cubic Na7 Nb1 O6 (P2$_1$3), (201) surface plane / r²SCAN (remark: perhaps lowered by a distortion) / E$_{surf}$: 0.63 J/m^2
orthorhombic Ca1 Ge1 Pb1 Sn1 Te4 (Pmmm), (100) surface plane / r2SCAN+rVV10 / E$_{surf}$: 0.33 J/m^2
monoclinic Bi3 Cu1 O6 (P2/m), (10$\bar{1}$) surface plane / r2SCAN+U+rVV10 / E$_{surf}$: 0.49 J/m^2
tetragonal Ba1 S2 Se1 (P$\bar{4}$2$_1$m), (101) surface plane / r2SCAN+rVV10 / E$_{surf}$: 0.53 J/m^2
cubic H1 Li1 (F$\bar{4}$3m), (211) surface plane / r2SCAN+rVV10 / E$_{surf}$: 0.74 J/m^2
tetragonal Ge1 Hf2 Ni9 (P4/mmm), (001) surface plane, non-spin-polarized / GGA-PBEsol / E$_{surf}$: 2.43 J/m^2
tetragonal N1 Ni5 (I4/m), (310) surface plane, non-spin-polarized / r²SCAN / E$_{surf}$: 1.98 J/m^2
trigonal Ca1 Mg1 Mn1 N2 (P3m1), (01$\bar{1}$2) surface plane / r²SCAN (remark: may be polar) / E$_{surf}$: 1.19 J/m^2
tetragonal Cd1 Po1 (P4$_2$/mnm), (201) surface plane / r²SCAN (remark: perhaps lowered by a distortion) / E$_{surf}$: 0.18 J/m^2
hexagonal Ga1 Mn3 Sn4 Zr3 (P6$_3$/mmc), (11$\bar{2}$0) surface plane / r²SCAN / E$_{surf}$: 1.27 J/m^2
rhombohedral Ga1 O2 Sn1 (R$\bar{3}$m), (01$\bar{1}$5) surface plane / r²SCAN / E$_{surf}$: 0.52 J/m^2
tetragonal Ba1 Hg1 O2 (I4/mcm), (114) surface plane / r²SCAN / E$_{surf}$: 0.49 J/m^2